Computed values

| Compound | System | Functional | Remark | Binding energy (positive if bound) relative to 2 free F atoms (Fermi level at the VBM of monoclinic HfO2) [eV] | Binding energy (positive if bound) relative to 2 free F atoms (Fermi level at mid-gap of monoclinic HfO2) [eV] |
|---|---|---|---|---|---|
| O vacancy with 2 added F atoms near the monoclinic HfO2(001)/amorphous SiO2 interface | distance to interface 1 = 1.5 Å, in m-HfO2 | HISS | one site in one model; a lower state of another sort isn't counted; not checked against measurements | 4.07 | 10.58 |